Computed values

| formula | system | theory | remark | result |
|---|---|---|---|---|
| a-Al₂O₃ (7.2 OH/nm²) | reaction O-H* + MoO2Cl2 → O-MoO2Cl* + HCl at a full inhibitor layer of (diethylamino)trimethylsilane (bound by SiMe3(NEt2) + H* → SiC3H9* + C4H11N; 2.7 per nm²), less one molecule per cell,, supercell area 1.11 nm², p_gas = 10 Pa | transition-state theory on rev-vdW-DF2//r2SCAN+rVV10 | not checked against measurements; one patch of a glass that a learned potential made; the slab has a lower form; with estimated vibrations | log10 of the net turnover frequency in s⁻¹ at 250 °C, neglecting competing reactions -1.6; log10 of the net turnover frequency in s⁻¹ at 400 °C, neglecting competing reactions -1.4; log10 of the net turnover frequency in s⁻¹ at 550 °C, neglecting competing reactions -1.2 |
| a-TiO₂ (4.1 OH/nm²) | reaction HfCp(OMe)3 → Hf(C5H5)(OMe)2* + OMe* (HfCp(OMe)3 = (cyclopentadienyl)trimethoxohafnium), supercell area 1.46 nm², p_gas = 10 Pa | transition-state theory on r2SCAN+rVV10 | this method missed its lab check on sticking probabilities; one patch of a glass that a learned potential made; the product can fall back, so it assumes a further step that takes 1 s; the saddle may be that of another motion; with estimated vibrations | log10 of the net turnover frequency in s⁻¹ at 150 °C, neglecting competing reactions -5.0; log10 of the net turnover frequency in s⁻¹ at 250 °C, neglecting competing reactions -3.9; log10 of the net turnover frequency in s⁻¹ at 350 °C, neglecting competing reactions -4.7; log10 of the net turnover frequency in s⁻¹ at 450 °C, neglecting competing reactions -6.7 |